DFT results

H-terminated Si(110) (one H per top-layer Si atom), SiHCl3 adsorbed, 1.25 nm² slab cell, gas phase at 10 Pa | transition-state theory on r2SCAN+rVV10 (remark: not checked against measurements) | log10 of the equilibrium site occupancy (fraction of sites) by the intact molecule at 250 °C, neglecting reactions -9.8
the reaction Mo(cyclo[CCHCHCHCH])(Cp)* → Mo(Cp)* + cyclo[CCHCHCHCH]* on Mo(110) | rev-vdW-DF2 (remark: this method missed its lab check) | activation energy from the adsorbed reactant 0.95 eV
SiO2(101) (α-cristobalite, 4.9 single silanols/nm²), band of the bend of CH bonded to two C (the 5th highest in wavenumber of 7 such; one mode per cell) at the reacting site after the step O-H* + SiPh(OMe)3 → O-SiPh(OMe)2* + MeOH, 1.6 nm² surface cell | rev-vdW-DF2 (remark: such values missed their lab check in r2SCAN+rVV10; the product may have lower forms) | harmonic frequency ω 905 cm⁻¹
Ta (Im-3m), Hf on Ta's site at the 1/2⟨111⟩ edge dislocation, Burgers vector 1/2⟨111⟩, line along ⟨112⟩, glide plane (110), one defect per 8.0 Å of line | PBEsol | d_NN(Hf) at the dislocation core 2.87 Å | q_Löwdin(Hf) at the dislocation core 0.03 e | separation between the most favourable binding site and the centre of the dislocation core 1.9 Å | excess Voronoi volume of its most stable site in the clean dislocation core 11.4 %
gas-phase dissociative electron attachment e⁻ + Si(CH2Ph)Cl3 → Si(CH2Ph)Cl2 + Cl⁻ | B2GP-PLYP-D3(BJ)//ωB97X-D3(BJ) (remark: not checked against measurements) | minimum energy thermochemically required for the reaction at 0 K 1.21 eV
single B_Si defect in the first atomic layer of Ni/Si-terminated NiSi(010), shortest axis b, longest axis c | rev-vdW-DF2 (remark: this method missed its lab check on pure metals; run without spin, though it may be magnetic) | substitutional incorporation energy (B source: gaseous BH3 minus 3/2 H2, Si sink: crystalline Si) -0.13 eV | seg. energy (ref. like site at depth 5.0 Å, negative favors this site) -0.25 eV
Si32P4O74 supercell representing PSG with Si/P = 8, reaction P=O + H2O → P(OH)-OH of one molecule with one P=O bond, one site chosen for a low-lying TS, bond length 1.45 Å, attacked P neighbors: 4 O, double-bond O neighbors: 1 P | PBE0-D3(BJ) on r2SCAN+rVV10 geometries (remark: barely checked against measurements; the glass is a bond-switching model; probably about 0.2 eV too low, to judge by coupled cluster on molecules) | transition state energy E_TS (referenced to the free gas and pristine glass) 0.84 eV | energy barrier relative to the most stable pre-reaction complex at the bond 1.32 eV
gaseous MoCl3Br⁻, quartet, anion of: bromotrichloromolybdenum | ωB97X-D3(BJ) | highest Hirshfeld atomic spin density on any Cl atom 0.14 | spin population (Hirshfeld) of the bromine atom 0.14
α-alumina, W(Al) | r2SCAN with HSE06 band edges | E_ZPL (hole capture, initial charge 0) 4.35 eV | structural relaxation energy after a defect of charge 0 captures a hole 1.12 eV | average phonon energy for hole capture in charge state 0 95 meV | Huang–Rhys factor S (lower bound, hole capture, q = 0) 11.8 | classical barrier for nonradiative hole capture in charge state 0 2.31 eV | full width at half maximum of the emission band at 300 K for hole capture at charge 0 0.79 eV
the aqueous equilibrium [Ti(OH)4(H2O)2] + C3H7NO3 ⇌ [Ti(C3H6NO3)(OH)3(H2O)] + 2 H2O, ligand, in any protonation state: L-serinate | ωB97M-V/SMD//B3LYP-D4 with 12 explicit outer waters (remark: not checked against measurements, and ωB97M-V/SMD's mean absolute error on binding constants is 1.8 log units) | base-10 logarithm of the equilibrium constant at 25 °C 7.8 | standard reaction Gibbs energy at 25 °C -44.6 kJ mol⁻¹
Ba+Ta co-substituted ZrO2 with the tetragonal P42/nmc structure (cation-site fractions: 3.12% Ba, 6.25% Ta), stress-free, Zr29Ta2BaO64 SQS supercell, one configuration | r2SCAN+rVV10 | ρ 6.324 g/cm3 | effective phonon frequency of the polar modes 206 cm⁻¹
the gas-phase dissociation GeMe(NH2)3 → GeMe(NH2)2 + NH2 | r2SCAN-D4//ωB97X-D3(BJ) (remark: not checked against measurements) | bond strength (BDE, 0 K) 3.46 eV
amorphous Ga2O3, Ga atom (bonded to 4 O and 1 H; to 5 O without the defect; 1.78 Å from the defect) at an O vacancy holding two H (charge +2; as one H on metal and a hydroxyl; the missing O was bonded to 3 Ga; nearest metals Ga at 1.8 Å, Ga at 1.8 Å, Ga at 2.6 Å, Ga at 3.1 Å and Ga at 3.5 Å) | LAK on r2SCAN geometries (remark: such values missed their lab check; a learned potential made the glass) | ⁷¹Ga quadrupolar coupling constant C_Q -11.7 MHz
the gas-phase reaction SiH2(NMe2)2 + NH3 → SiH2(NH2)(NMe2) + HNMe2 | transition-state theory on CCSD(T)//PBE0-D3(BJ) (remark: not checked against measurements; the barrier from the reactants' complex may be much higher) | log10 of the rate per molecule in s⁻¹ at a co-reactant partial pressure of 100 Pa and 200 °C -10.6 | log10 of the rate per molecule in s⁻¹ at a co-reactant partial pressure of 100 Pa and 300 °C -8.4 | log10 of the rate per molecule in s⁻¹ at a co-reactant partial pressure of 100 Pa and 400 °C -6.9
amorphous In-Ga-Zn oxide (In:Ga:Zn = 5:1:6), In atom (bonded to 4 O and 1 H; to 5 O without the defect; 1.95 Å from the defect) at an O vacancy holding one H (charge +1; as H on metal; the missing O was bonded to 2 In and 2 Zn; nearest metals Zn at 2.2 Å, In at 2.2 Å, Zn at 2.6 Å, Zn at 2.6 Å and In at 2.7 Å) | HSE06 on r2SCAN geometries (remark: such values missed their lab check, which had only other elements; a learned potential made the glass) | C_Q (e²qQ/h) of ¹¹⁵In 290 MHz
zinc oxide, (S(O)–Li(Zn)) defect complex, charge -1, atom: Zn with 3 O at 1.97 to 1.98 Å and 1 S at 2.23 Å, 2.2 Å from the defect | r2SCAN | Zn Bader charge q (ground state) 1.18 e | Δq_Bader(Zn) relative to the pristine bulk -0.09 e
HF2⁻ attack on a Ti(OH)2F-OTi(OH)3 cluster representing TiO2 with Ti–O bond rupture in aqueous medium, 3 additional explicit water molecules, 1 M etchant, pathway in which the metal first binds the incoming group | ωB97M-V/SMD//B3LYP-D4 (remark: this method missed its lab check; the change with temperature is unreliable; the metal has fewer neighbors than in many solids, so may react far more easily than its film; the metal may hold too few waters; ωB97M-V's barriers on metals are below measured ones; forms with a further bridge, which can be much lower, were left out) | overall free-energy barrier ΔG‡ (80 °C, largest climb from the reactants or any earlier minimum) 63.1 kJ mol⁻¹ | log10 of the Eyring rate constant per bond (s⁻¹) at 80 °C and 1 M etchant 3.5
the reaction chain-C6* → CCCCC* + C* on Si-terminated CoSi2(111), chain-C6: a chain of bare carbon atoms | harmonic transition-state theory on optB88-vdW//rev-vdW-DF2 (remark: the same calculation in rev-vdW-DF2 missed its lab check on barriers; the surface itself rearranges; a lower minimum than the products' lies just after the saddle) | lg(k_rev/s⁻¹) at 300 °C, site-normalised, unit coverages 9.8
bare Ru(0001) versus methylated amorphous SiO2 (a model of SiOCH), with 2.8 Si-CH3 and 1.4 OH per nm², initial uptake of bis(ethylcyclopentadienyl)ruthenium after the inhibitor butanal (100 Pa; a full layer wherever it stays), precursor at 10 Pa | transition-state theory on rev-vdW-DF2//r2SCAN+rVV10 (no better than guessing on published processes) (remark: this method missed its lab check on sticking probabilities; first steps on ideal surfaces, not a film's selectivity; one patch of a glass that a learned potential made; the limits are for a further step that takes 1 s or no time; the slab may have a lower form; this approach missed its lab check on selectivity; uptake on Ru(0001) is rough; uptake on SiOCH may be too high) | lower limit of the common logarithm of the Ru(0001)-to-SiOCH uptake-rate ratio at 150 °C 4.8 | maximum log10 ratio of uptake rates, Ru(0001) over SiOCH, at 150 °C (upper bound) 7.8
HF2⁻ attack on a Si(OH)3-OSi(OH)3 cluster representing SiO2 with Si–O bond rupture in aqueous medium, extra explicit waters: 2, etchant: 1 M, mechanism: associative | ωB97M-V/SMD//B3LYP-D4 (remark: this method missed its lab check) | gas-phase electronic contribution to the activation free energy at 25 °C 63.1 kJ mol⁻¹ | implicit solvation contribution to the free energy barrier at 25 °C -25.6 kJ mol⁻¹ | zero-point energy contribution to the Gibbs free energy of activation at 25 °C 2.8 kJ mol⁻¹ | thermal enthalpy term ΔH‡_therm of the Gibbs energy of activation at 25 °C -2.4 kJ mol⁻¹ | contribution of the entropy of activation to ΔG‡ at 25 °C (−TΔS‡) 4.7 kJ mol⁻¹
ruthenium (No. 194), (0001)[1-100] shear with a fixed superimposed hydrostatic pressure of 8 GPa, other stresses relaxed to their hydrostatic values, stress and strain in excess of the hydrostatic preload | RPBE (remark: not checked against measurements) | ideal shear strength τ_max (first peak of true stress vs. strain) 17.3 GPa | engineering shear strain at peak shear stress 12.2 %
ThCr2Si2-type Co2SrSi2 (No. 139), geometry optimized at the r²SCAN level | r2SCAN+SOC | resistivity–mean free path product for transport along a, constant-λ approximation 21.2 ×10⁻¹⁶ Ω m² | ρ₀λ product along c (constant mean free path approximation) 17.4 ×10⁻¹⁶ Ω m² | resistivity-mean free path product ρλ in the constant-λ approximation (from the orientationally averaged conductivity) 19.8 ×10⁻¹⁶ Ω m²
bare Rh(111), reaction H2 → H* + H* (dissociative adsorption), 0.99 nm² cell | rev-vdW-DF2//r2SCAN+rVV10 (remark: r2SCAN+rVV10 missed its lab check on barriers; its electronic state is in doubt; r2SCAN+rVV10's magnetism here may be an artefact) | ΔE‡ (from the adsorbed state) 0.02 eV | TS energy vs. separated reactants -0.44 eV | ΔE‡_rev 0.57 eV
cyclo[CH2CHCHCHCHCH] adsorbed on Si-terminated Mo5Si3(110) | r2SCAN+rVV10//rev-vdW-DF2 (remark: the same calculation in rev-vdW-DF2 missed its lab check) | E_f (vs. CH4(g), H2(g)) 6.16 eV
MgCl2 surface with (10-14) orientation, reaction Mg(C2H5)2* → Mg vacancy + Mg(C2H5)2(g) at a top Mg atom (originally bonded to 5 Cl), 1.56 nm² supercell | rev-vdW-DF2//r2SCAN+rVV10 (remark: not checked against measurements) | energy cost of releasing the etch product from the surface into the gas phase 2.15 eV
atomic H adsorbed on Si-terminated tetragonal MoSi2(112) precovered with 7.3 Si per nm², 1.24 nm² cell | optB88-vdW//rev-vdW-DF2 (remark: the same calculation in rev-vdW-DF2 missed its lab check on clean surfaces; the surface itself rearranges; the layer rearranges into a lower form than its reference; the search may have missed a lower arrangement of the layer) | E_form (ref. H2(g)) -0.41 eV | weakening of adsorption relative to the clean surface (positive if weaker) 0.13 eV
regular As-As bond with added 2 H near the interface of Al2O3 on As-terminated In0.5Ga0.5As(001), 1.2 Å into the In0.5Ga0.5As from its upper (001) interface with Al2O3, arsenic-terminated (interface 1) | r2SCAN (remark: one site in one model; includes a wider rearrangement of the stack; the same calculation in HSE06 missed its lab check) | +2/0 CTL relative to the In0.5Ga0.5As VBM 0.15 eV
polar orthorhombic HfO2(111) thin film (space group Pca2_1) with vanadium-terminated VN(111) top and bottom electrodes shorted together, NaCl-type VN strained onto a film of 6 cation planes, sharp-interface monodomain model, polarization relative to the cubic CaF₂-type structure | r2SCAN+rVV10 (remark: not checked against measurements; the electrode is strained by up to 7.3%; an electrode reconstructed) | bulk-normalized out-of-plane polarization at the film's midplane 104 %
NO* → N* + O* dissociation on Si-terminated RhSi(011) (MnP type, axes b < a < c) | harmonic transition-state theory on r2SCAN+rVV10//rev-vdW-DF2 (remark: the same calculation in rev-vdW-DF2 missed its lab check on barriers) | log10 k_fwd (s⁻¹) at 200 °C 9.3 | log10 k_fwd (s⁻¹) at 300 °C 10.0 | log10 k_fwd (s⁻¹) at 400 °C 10.5 | lg(k_rev/s⁻¹) at 300 °C, site-normalised, unit coverages -0.9
the gas-phase ion-pair formation e⁻ + HfCp2Cl2 → HfCp2Cl⁺ + Cl⁻ + e⁻ | ωB97M-V//ωB97X-D3(BJ) (remark: not checked against measurements) | minimum energy thermochemically required for the reaction at 0 K 6.96 eV
the reaction Ir(cod)* + O* → Ir* + cyclo[CH(O)CH2CH2CHCHCH2CH2CH]* on Ir(111), cod: 1,5-cyclooctadiene | harmonic transition-state theory on RPBE//rev-vdW-DF2 (remark: only an estimate, as no saddle converged) | log10 of the forward rate constant in site⁻¹ s⁻¹ at 200 °C and unit coverages -28.6 | log10 of the forward rate constant in site⁻¹ s⁻¹ at 300 °C and unit coverages -21.5 | log10 of the forward rate constant in site⁻¹ s⁻¹ at 400 °C and unit coverages -16.4 | lg(k_rev/s⁻¹) at 300 °C, site-normalised, unit coverages 1.5
H/GaN(0001), with the reaction site excluded from the H coverage, reaction NH2* + H* → NH3(g) (recombinative desorption) at two neighbouring top atoms (B-NH2 and Ga-H), H on 3 of every 4 surface atoms, 1.05 nm² slab cell | r2SCAN+rVV10 (remark: the reference surface relaxed to a lower form) | change in activation barrier due to zero-point energy -0.04 eV | zero-point energy correction to the reaction energy to the separated products -0.02 eV